{"formula": "Pb₃Ti₂SnO₉", "sg": "#123", "xc": "MACE-MPA-0 (machine-learned potential)", "formation enthalpy [eV atom⁻¹]": -2.12}
{"formula": "SrPbTi2O6", "sg": "I-42m", "xc": "AM05", "remark": "doubtful: it includes the strain energy of another functional's geometry", "formation enthalpy [eV atom⁻¹]": -2.93}
{"formula": "MgZn₂Te₃", "sg": "#25", "xc": "SevenNet-0 (machine-learned potential)", "formation enthalpy [eV atom⁻¹]": -0.63}
{"formula": "ordered Mg₀.₅Cd₀.₅Te", "sg": "#160", "xc": "PBEsol", "formation enthalpy [eV atom⁻¹]": -0.60}
{"formula": "CsRbPt₃S₄", "sg": "#65", "xc": "MACE-MPA-0+D3(BJ) (machine-learned potential)", "formation enthalpy [eV atom⁻¹]": -0.78}
{"formula": "Ga₄Al₂N₃P₃", "sg": "#8", "xc": "MACE-MPA-0 (machine-learned potential)", "formation enthalpy [eV atom⁻¹]": -0.47}
{"formula": "Au₂Ag₃In₅Sn₂", "sg": "#8", "xc": "optB88-vdW", "remark": "doubtful: it includes the strain energy of another functional's geometry", "formation enthalpy [eV atom⁻¹]": 0.06}
{"formula": "Mn₂PtNi", "sg": "#123", "xc": "LDA", "remark": "not the ground state; doubtful: it includes the strain energy of another functional's geometry", "formation enthalpy [eV atom⁻¹]": 0.07}